Simulation summary

NaAlGe (P4/nmm), r2SCAN-relaxed structure | r2SCAN with spin–orbit coupling | ballistic conductance per area (across the (001) plane): 0.0161 ×10¹⁵ S/m² | ballistic conductance per area (across the (100) plane): 0.0814 ×10¹⁵ S/m² | ballistic conductance per area (across the (110) plane): 0.0865 ×10¹⁵ S/m² | ballistic conductance per area (across the (101) plane): 0.0723 ×10¹⁵ S/m² | ballistic conductance per area (across the (111) plane): 0.0807 ×10¹⁵ S/m²